Computed values

At the HSE06 level, the N(O)-Al(Ga) complex in IGZO (space group P2/m) (Ga and Zn ordered in rows, charge +2, spin 1/2, on the O site with 2 Ga and 2 Zn at a mean 1.99 Å, about Cs symmetry, nucleus: Al with 4 O at 1.76 to 2.04 Å and 1 N at 1.85 Å, part of the defect, 1.85 Å from the atom with the most spin) (remark: the sign means little, as η is near 1) shows a ²⁷Al nuclear quadrupole coupling constant (NQCC) of 6.80 MHz and an asymmetry parameter of the electric-field-gradient (EFG) tensor of 0.97.
At the PBEsol level, w-AlN:In with In at 33.3% of cation sites ((0001) film at 0% biaxial strain, one quasi-random Al32In16N48 cell, single domain) (remark: not checked against measurements) shows a stiffness coefficient C11 of 307 GPa, a stiffness coefficient C12 of 124 GPa, a stiffness coefficient C13 of 101 GPa, a stiffness coefficient C33 of 314 GPa and a stiffness coefficient C44 of 82 GPa.
At the r2SCAN+rVV10 level, cluster of 4 Ag atoms on Cu(111) (lowest form found, unreacted with the surface) (remark: this method missed its lab check) shows a binding energy per atom relative to isolated adatoms (positive = bound) of 0.14 eV, an energy to remove one atom from the cluster as an isolated adatom of 0.28 eV, a formation energy per atom relative to the bulk metal of 0.30 eV, a mean adsorption energy per atom relative to free atoms (positive = exothermic) of 2.87 eV and an energy to split into supported clusters of 2 and 2 atoms of 0.35 eV.
At the PBEsol level, o-Hf₀.₇₅Zr₀.₂₅O₂ (Pca2₁, polar) with 3.12% of O sites vacant and uncompensated (stress-free, one quasi-random Hf24Zr8O62 cell, single domain, axis 1 the long one and 3 along the polarization as counted from fluorite) (remark: not checked against measurements) shows a stiffness coefficient C44 of 88 GPa, a stiffness coefficient C55 of 90 GPa and a stiffness coefficient C66 of 129 GPa.
At the r2SCAN+rVV10 level, w-AlN:B with B at 4.17% of cation sites ((0001) film at +3% biaxial strain, one quasi-random Al46B2N48 cell) shows an Al effective coordination number of 4.0, a mean bond length at Al sites of 1.914 angstrom, a B effective coordination number of 3.9, a mean bond length at B sites of 1.685 angstrom, a N effective coordination number of 3.9 and a mean bond length at N sites of 1.897 angstrom.
At the HSE06 on r2SCAN+rVV10 geometries level, parallel-stacked bilayer InSe in the AbbA BccB configuration (at +4% biaxial strain, sites lettered from the bottom, anions in capitals) (remark: not checked against measurements) shows an average electrostatic potential at the top-layer atoms relative to the bottom-layer atoms of 29.7 mV.
At the scalar-relativistic r2SCAN level, an isolated pair of neutral H and Na atoms (lowest electronic state found, relative to the separate atoms) (remark: not checked against measurements) shows an energy relative to the separated atoms at R = 1.2 Å of 0.887 eV, an energy relative to the separated atoms at R = 1.3 Å of -0.104 eV and an energy relative to the separated atoms at R = 1.4 Å of -0.801 eV.
At the PBEsol level, the band of the antisymmetric C-H stretch of CH3 bonded to C (2 modes per cell) at the reacting site after the step Si-H* + Si(nPr)(OMe)3 → Si-Si(nPr)(OMe)2* + MeOH on Si(100)-(2×1), with one H on each dimer atom (1.2 nm² cell) (remark: not checked against measurements; the product may have lower forms) shows an infrared intensity per cell for polarization perpendicular to the surface of 11 km/mol.